crystal	symmetry	functional	result
chalcopyrite copper gallium telluride	I-42d, no. 122	r2SCAN+rVV10	r.m.s. amplitude of thermal vibration of Cu along the c-axis at T = 298 K 0.123 Å; √⟨u_⊥c²⟩ of Cu at 298 K 0.124 Å; r.m.s. amplitude of thermal vibration of Ga along the c-axis at T = 298 K 0.106 Å; √⟨u_⊥c²⟩ of Ga at 298 K 0.108 Å; r.m.s. amplitude of thermal vibration of Te along the c-axis at T = 298 K 0.100 Å; √⟨u_⊥c²⟩ of Te at 298 K 0.100 Å
MnSO4	Pmn21	r2SCAN+U	Mn a-axis RMS displacement at 298 K 0.089 Å; u_rms(Mn) along b at 298 K 0.105 Å; r.m.s. amplitude of thermal vibration of Mn along the c-axis at T = 298 K 0.103 Å; S a-axis RMS displacement at 298 K 0.082 Å; u_rms(S) along b at 298 K 0.079 Å; r.m.s. amplitude of thermal vibration of S along the c-axis at T = 298 K 0.088 Å
BaMgZnS3	Cmcm	r2SCAN	Zn a-axis RMS displacement at 298 K 0.094 Å; u_rms(Zn) along b at 298 K 0.100 Å; r.m.s. amplitude of thermal vibration of Zn along the c-axis at T = 298 K 0.100 Å; S a-axis RMS displacement at 298 K 0.097 Å; u_rms(S) along b at 298 K 0.100 Å; r.m.s. amplitude of thermal vibration of S along the c-axis at T = 298 K 0.097 Å
TaCu3Te2S2	Cmm2, no. 35	r2SCAN	Te a-axis RMS displacement at 298 K 0.088 Å; u_rms(Te) along b at 298 K 0.108 Å; r.m.s. amplitude of thermal vibration of Te along the c-axis at T = 298 K 0.103 Å; S a-axis RMS displacement at 298 K 0.104 Å; u_rms(S) along b at 298 K 0.095 Å; r.m.s. amplitude of thermal vibration of S along the c-axis at T = 298 K 0.101 Å
CdIn2Se4	I-42m	r2SCAN+rVV10	r.m.s. amplitude of thermal vibration of Cd along the c-axis at T = 298 K 0.130 Å; √⟨u_⊥c²⟩ of Cd at 298 K 0.141 Å; r.m.s. amplitude of thermal vibration of In along the c-axis at T = 298 K 0.126 Å; √⟨u_⊥c²⟩ of In at 298 K 0.115 Å; r.m.s. amplitude of thermal vibration of Se along the c-axis at T = 298 K 0.117 Å; √⟨u_⊥c²⟩ of Se at 298 K 0.119 Å
VAgP2S6	P2/c, no. 13	r2SCAN+rVV10	P a-axis RMS displacement at 298 K 0.121 Å; u_rms(P) along b at 298 K 0.096 Å; r.m.s. amplitude of thermal vibration of P along the c-axis at T = 298 K 0.095 Å; S a-axis RMS displacement at 298 K 0.141 Å; u_rms(S) along b at 298 K 0.117 Å; r.m.s. amplitude of thermal vibration of S along the c-axis at T = 298 K 0.111 Å
ZnSrSb	C2/m, no. 12	r2SCAN+rVV10	Sr a-axis RMS displacement at 298 K 0.096 Å; u_rms(Sr) along b at 298 K 0.117 Å; r.m.s. amplitude of thermal vibration of Sr along the c-axis at T = 298 K 0.112 Å; Zn a-axis RMS displacement at 298 K 0.110 Å; u_rms(Zn) along b at 298 K 0.113 Å; r.m.s. amplitude of thermal vibration of Zn along the c-axis at T = 298 K 0.124 Å
Sr6ScAl(BO3)6	R-3	r2SCAN	r.m.s. amplitude of thermal vibration of Sr along the c-axis at T = 298 K 0.080 Å; √⟨u_⊥c²⟩ of Sr at 298 K 0.080 Å; r.m.s. amplitude of thermal vibration of Sc along the c-axis at T = 298 K 0.064 Å; √⟨u_⊥c²⟩ of Sc at 298 K 0.070 Å; r.m.s. amplitude of thermal vibration of Al along the c-axis at T = 298 K 0.062 Å; √⟨u_⊥c²⟩ of Al at 298 K 0.068 Å